W2ScCuO8 [P-1] | DFT-r2SCAN | atomic volume 11.9 Å3/atom
IrSrSiO6 [P312] | DFT-r2SCAN | atomic volume 12.8 Å3/atom
ZrV2Pd4As4 [Pm] | DFT-r2SCAN | atomic volume 17.0 Å3/atom
LaPtAl2Ge [I4mm] | DFT-r2SCAN | atomic volume 20.0 Å3/atom